Computed values

(110)-oriented chalcopyrite silver gallium telluride surface / RPBE / oxygen adsorption energy calculated with the RPBE functional: 1.36 eV / adsorption energy of CO calculated with the RPBE functional: -0.02 eV / ΔE_O* − ΔE_CO* from RPBE: 1.38 eV
PbCeN in P4/nmm, (001) surface / RPBE / oxygen adsorption energy calculated with the RPBE functional: 1.031 eV
Hf$_{5}$ZrN$_{6}$ in #12 / RPBE / oxygen adsorption energy calculated with the RPBE functional: -1.25 eV
ErAsTe in Pnma, (101) surface / RPBE / oxygen adsorption energy calculated with the RPBE functional: -0.35 eV / adsorption energy of CO calculated with the RPBE functional: -0.39 eV / ΔE_O* − ΔE_CO* from RPBE: 0.04 eV
TiFe14Al in Cmmm, (001) surface / RPBE / oxygen adsorption energy calculated with the RPBE functional: -1.057 eV
CoIr4 in I4/m, (121) surface / RPBE / oxygen adsorption energy calculated with the RPBE functional: 0.59 eV / adsorption energy of CO calculated with the RPBE functional: -1.85 eV / ΔE_O* − ΔE_CO* from RPBE: 2.44 eV
theta-CuAl2 in I4/mcm, (110) surface / RPBE / oxygen adsorption energy calculated with the RPBE functional: -1.372 eV
(001)-oriented triclinic Mn$_{4}$Al$_{11}$ surface / RPBE / oxygen adsorption energy calculated with the RPBE functional: -1.17 eV
YRh2Ge2 in I4/mmm, (001) surface / RPBE / oxygen adsorption energy calculated with the RPBE functional: -1.20 eV / nitrogen adsorption energy calculated with the RPBE functional: -0.38 eV / DFT-RPBE ΔΔE_ads(N − O): 0.82 eV
(114)-oriented BaPd$_{2}$PbAs surface in #139 / RPBE / oxygen adsorption energy calculated with the RPBE functional: 0.65 eV / carbon adsorption energy calculated with the RPBE functional: 2.98 eV / DFT-RPBE ΔΔE_ads(C − O): 2.329 eV
LaNi2As2 in P4/nmm, (112) surface / RPBE / oxygen adsorption energy calculated with the RPBE functional: -0.12 eV / adsorption energy of CO calculated with the RPBE functional: -1.35 eV / ΔE_O* − ΔE_CO* from RPBE: 1.23 eV
NiPd$_{3}$S$_{4}$ in #84 / RPBE / oxygen adsorption energy calculated with the RPBE functional: 1.45 eV / adsorption energy of OH calculated with the RPBE functional: 0.68 eV / ΔE_O* − ΔE_OH* from RPBE: 0.77 eV